| Compound | Symmetry | System | Method | Remark | net spin moment [μB/atom] | measured |
|---|---|---|---|---|---|---|
| Rb$_{2}$IrO$_{2}$F$_{4}$(110) | C2/m, no. 12 | 15.5 Å thick film | DFT-LDA | - | 0.11 | - |
| ordered Ba$_{0.5}$Sr$_{1.5}$VO$_{4}$ | Amm2, no. 38 | - | HSE | - | 0.14 | - |
| Y$_{2}$CoAl(110) | P4/mmm, no. 123 | 4.8 Å thick film | WC | - | 0.12 | - |
| Cr$_{5}$MnRh$_{6}$ | Cmmm, no. 65 | - | r²SCAN | not the ground state | 1.24 | - |
| TaMn$_{4}$Al$_{3}$(110) | P4/mmm, no. 123 | 8.5 Å thick film | GGA-PBEsol | - | 0.93 | - |
| TiNbO4 | Pmma | (100) surface, 7.8 Å film | N12 | - | 0.17 | - |
| IrCo$_{3}$Ni$_{2}$ | P3m1, no. 156 | - | HSE | doubtful: the run may have ended in a false, metastable or unconverged electronic or spin state | 1.39 | - |
| Mn$_{3}$Ge | Pm$\bar{3}$m, no. 221 | - | optPBE-vdW | - | 1.24 | Mn3Ge (D0_22, I4/mmm): saturation moment per atom 0.23 μB (298 K, composition Mn3.4Ge) |